{"compound": "Li4Mg3O5", "space_group": "R-3m", "method": "r2SCAN meta-GGA", "rigidity modulus [GPa]": 101, "modulus of elasticity in tension [GPa]": 238}
{"compound": "K2F", "space_group": "P63/mmc", "method": "r2SCAN meta-GGA", "rigidity modulus [GPa]": 4, "modulus of elasticity in tension [GPa]": 11}
{"compound": "K3PtHS2O6Cl2", "space_group": "Cmc21", "method": "r2SCAN meta-GGA", "E_f [eV per atom]": -1.6}
{"compound": "Ta6In3C4", "space_group": "P-6m2", "method": "DFT (PBEsol)", "rigidity modulus [GPa]": 114, "modulus of elasticity in tension [GPa]": 286}
{"compound": "Pd3Al4Ge(0001) surface", "space_group": "R3m", "method": "r2SCAN meta-GGA", "surface energy σ [J m-2]": 1.1}
{"compound": "NiHf(BO3)2(0001) surface", "space_group": "R-3", "method": "r2SCAN+U", "surface energy σ [J m-2]": 1.1}
{"compound": "CsBaBi2Nb3O12", "space_group": "R32", "method": "r2SCAN meta-GGA", "surface energy weighted by Wulff facet area fractions [J m-2]": 0.33, "relative area of the most exposed facet family in the Wulff construction [%]": 53, "equilibrium morphology flatness": 2.69, "elongation ratio of the Wulff shape": 1, "sphericity of the Wulff shape": 0.78, "energy of formation for a particle 5 nanometres in size [eV per atom]": -2.413}
{"compound": "CaMo3F20(021) surface", "space_group": "P-1", "method": "r2SCAN+U+rVV10", "ionisation potential from a semi-local functional [eV]": 9.94, "χ (semilocal DFT) [eV]": 6.67}
{"compound": "Rb2Zn3Se4", "space_group": "Ibam", "system": "ion: Zn, by: vacancy, directions: 1", "method": "HSE06 (on a learned potential's structures, which DFT didn't relax again where its forces were small, with any size correction from that potential's own relaxations, and in HSE06's lattice)", "Zn vacancy migration barrier along the lowest-energy path (HSE06) [eV]": 0.43}
{"compound": "PdCd15Ge8Si8P32", "space_group": "P-4", "method": "r2SCANh", "atomic volume [Å³ per atom]": 22}
{"compound": "Ca8HgGe15O40", "space_group": "Cm", "method": "r2SCANh", "magnetic moment [μB/atom]": 0.0}
{"compound": "PdCu6Au5", "space_group": "P4/mmm", "method": "r2SCAN meta-GGA", "rigidity modulus [GPa]": 25, "modulus of elasticity in tension [GPa]": 72}
{"compound": "actinium sulfide (Ac2S3)", "space_group": "Pnma", "method": "r2SCAN meta-GGA", "clamped-ion permittivity ε_∞ computed with the r2SCAN functional": 5.94}
{"compound": "Ac6NiI10", "space_group": "P-1", "method": "r2SCAN+rVV10", "E_f [eV per atom]": -1.5}
{"compound": "Mn4VN5", "space_group": "I4/mmm", "method": "r2SCAN meta-GGA", "maximum atomic magnetic moment μ_max [Bohr magnetons]": 3.31, "saturation magnetization [T]": 0.00, "spin polarization ratio at the Fermi energy (absolute value) [%]": 0.00}
{"compound": "Sr6Ge2OS(100) surface", "space_group": "P21/c", "method": "r2SCAN meta-GGA", "surface energy σ [J m-2]": 0.6}
{"compound": "Dy2Ir3Ga9", "space_group": "Cmcm", "system": "(110) surface", "method": "RPBE", "surface energy σ [J m-2]": 1.0}
{"compound": "Ag2CdSiTeSe3(001) surface", "space_group": "Cm", "method": "r2SCAN meta-GGA", "surface energy σ [J m-2]": 0.2}
{"compound": "Ba5Sb2O2", "space_group": "Amm2", "method": "r2SCAN meta-GGA", "calculated energy gap [eV]": 0.7}
{"compound": "Cs3BiS4", "space_group": "Pnma", "method": "HSE06 hybrid DFT", "calculated energy gap [eV]": 2.3}
{"compound": "bismuth indate (BiInO3)", "space_group": "P-3", "method": "vdW-DF3-opt2", "magnetic moment [μB/atom]": 0.0}
{"compound": "Ag8InAl6MoF32", "space_group": "P-1", "method": "r2SCANh", "E_f [eV per atom]": -2.8}
{"compound": "V4Mn2CoSi", "space_group": "R-3m", "method": "r2SCAN meta-GGA", "rigidity modulus [GPa]": 91, "modulus of elasticity in tension [GPa]": 217}
{"compound": "CaMgTeSe", "space_group": "P21/m", "method": "r2SCAN+rVV10", "rigidity modulus [GPa]": 32, "modulus of elasticity in tension [GPa]": 80}
{"compound": "NiTi4S8", "space_group": "F-43m", "system": "(100) surface, no spin", "method": "r2SCAN meta-GGA", "workfunction [eV]": 5.3}
{"compound": "α-tungsten monoboride(112) surface", "method": "r2SCAN meta-GGA", "workfunction [eV]": 4.8}
{"compound": "Y5SiTe4(001) surface", "space_group": "I4/m", "method": "r2SCAN meta-GGA", "adsorption energy of intact NH3 (r²SCAN) [eV]": -1.04}
{"compound": "indium(I) selenide (In2Se)", "space_group": "P-3m1", "method": "HSE06 hybrid DFT", "calculated energy gap [eV]": 0.0}
{"compound": "Li4Mg24Zn8Hf3O40", "space_group": "P1", "method": "r2SCAN meta-GGA", "E_f [eV per atom]": -2.7}
{"compound": "WC-type chromium monocarbide", "space_group": "P-6m2", "method": "r2SCAN meta-GGA", "rigidity modulus [GPa]": 256, "modulus of elasticity in tension [GPa]": 622}
{"compound": "zinc blende mercury telluride(100) surface", "system": "alternate slab termination", "method": "r2SCAN+rVV10", "surface energy σ [J m-2]": 1.0}
{"compound": "Cu7Sn6", "space_group": "R32", "method": "r2SCAN meta-GGA", "rigidity modulus [GPa]": 46, "modulus of elasticity in tension [GPa]": 118}